Computed values

Calculations on beryllium cadmium mercury selenide (BeCdHgSe3) (Cm) with r²SCAN (remark: without LO-TO splitting) yield a top optical phonon of 479 cm-1.
With PET-MAD-S 1.6 (machine-learned potential), we obtain for AlGaNP (Pmm2) (remark: without LO-TO splitting) a top optical phonon of 576 cm-1.
Calculations on barium strontium ruthenium oxide (Ba2SrRuO6) (R-3) with PBEsol (remark: not the ground state; without LO-TO splitting) yield a top optical phonon of 728 cm-1.
With PET-OMAD-S (machine-learned potential), we obtain for ScAuO2 (R-3m) (remark: without LO-TO splitting) a top optical phonon of 652 cm-1.
With PBEsol, we obtain for intermetallic Nb4TaMo3 (P4/mmm) (remark: without LO-TO splitting) a top optical phonon of 255 cm-1.
With PBEsol, we obtain for barium iron carbide (BaFe2C2) (I4/mmm) ((001) biaxial strain, ε = -1.5%) (remark: without LO-TO splitting) a top optical phonon of 641 cm-1.
With optB86b-vdW, we obtain for intermetallic Pt3Rh (Pm-3m) (remark: without LO-TO splitting) a top optical phonon of 205 cm-1.
With r²SCAN, we obtain for HfAuCoZn (F-43m) (remark: not the ground state; without LO-TO splitting) a top optical phonon of 175 cm-1.
With r²SCAN, we obtain for Cl2I4K2Sn (C2/m) (remark: without LO-TO splitting) a top optical phonon of 270 cm-1.
With r²SCAN, we obtain for magnesium beryllium zinc sulfide (MgBe2ZnS4) (P-42m) ((001) biaxial strain, ε = +1%) (remark: without LO-TO splitting) a top optical phonon of 548 cm-1.
Calculations on Zr3Pt6Fe2Co (C2/m) with r²SCAN (remark: doubtful: the result may have an error that comes from the set-up or the analysis; without LO-TO splitting) yield a top optical phonon of 224 cm-1.
Calculations on hafnium zirconium tin selenide (Hf2ZrSnSe8) (P3m1) with rVV10 (remark: without LO-TO splitting) yield a top optical phonon of 245 cm-1.
With PBEsol, we obtain for ruthenium silicide (RuSi2) (P4/mmm) (remark: without LO-TO splitting) a top optical phonon of 565 cm-1.
With PBEsol, we obtain for Al2Se3 (Cc) (remark: without LO-TO splitting) a top optical phonon of 416 cm-1.
With optB88-vdW, we obtain for Ge2S3Sr (P-3m1) (remark: without LO-TO splitting) a top optical phonon of 267 cm-1.
With PBEsol, we obtain for barium cadmium platinum oxide (BaCdPt2O6) (Amm2) (remark: without LO-TO splitting) a top optical phonon of 683 cm-1.
With SevenNet-l3i5 (machine-learned potential), we obtain for lanthanum aluminum fluoride (LaAlF6) (R-3) (remark: without LO-TO splitting) a top optical phonon of 594 cm-1.
Calculations on strontium gold phosphide (SrAuP) (P-6m2) with r²SCAN (remark: without LO-TO splitting) yield a top optical phonon of 212 cm-1.
With PBEsol, we obtain for calcium hexafluoroplumbate(IV) (R-3) (remark: without LO-TO splitting) a top optical phonon of 506 cm-1.
Calculations on hcp Co (P63/mmc) with PBEsol (remark: without LO-TO splitting) yield a top optical phonon of 266 cm-1.
Calculations on AsGa4PSb2 (I-4) (uniaxially strained by +1.5% along [100], zero transverse strain) with PBEsol (remark: without LO-TO splitting) yield a top optical phonon of 332 cm-1.
With rVV10, we obtain for Ge2S5Y2 (P-3m1) (with the lattice vectors of Ge2Bi2S5) (remark: without LO-TO splitting) a top optical phonon of 291 cm-1.
With PET-OMAD-S (machine-learned potential), we obtain for indium aluminum phosphide (In3Al2P5) (I-4m2) (remark: without LO-TO splitting) a top optical phonon of 424 cm-1.
Calculations on BrFSn (C2/m) with r2SCAN+rVV10 (remark: without LO-TO splitting) yield a top optical phonon of 323 cm-1.